compound	symmetry	system	method	relaxation volume difference ΔΩ_rel (pair minus sum of isolated defects) [Å3]	maximum host-atom displacement [Å]	net Bader charge of silicon [e]	shortest silicon-copper distance [Å]	off-centre shift of silicon relative to its lattice site [Å]	net Bader charge of oxygen [e]
Cu	Fm-3m	Si-O pair (Si on Cu's site and interstitial O), separated by 4.02 Å, 1 host atom adjacent to both, 6 Cu around O, 108-site supercell	r2SCAN	-0.4	0.22	0.14	2.40	0.05	-1.15